Calculated properties

* AlGe (space group #8): DFT-PBEsol density of states within about 0.2 eV of the Fermi level 0.225 states/eV per atom, mean Fermi velocity 9.809 10⁵ m/s